Calculated properties

| Crystal | System | Theory | Remark | C_Q(¹⁷O) [MHz] |
|---|---|---|---|---|
| amorphous Ga-Zn-O with Ga:Zn = 5:1 | O atom (bonded to 3 Ga at 1.84 to 1.99 Å) (the higher in coupling of 2 such), pristine, quenched model 5 | HSE06 on r2SCAN geometries | such values missed their lab check; a learned potential made the glass; the sign means little, as η is near 1 | 4.35 |